DFT results

* Si, zinc–copper complex (Zn_Si–Cu_i), charge 0, spin 1/2, about Cs symmetry, nucleus: Si with 3 Si at 2.34 to 2.36 Å, 1 Zn at 2.42 Å and 1 Cu at 2.64 Å, 3.93 Å from the atom with the most spin: DD-PBE0 on HSE06 geometries (remark: rough, as it's sensitive to the k-mesh; the isotropic part lacks core polarization) ²⁹Si isotropic hf coupling (Axx + Ayy + Azz)/3 8.31 MHz, anisotropic HF interaction constant b for ²⁹Si (defined by A∥ = a + 2b) -0.98 MHz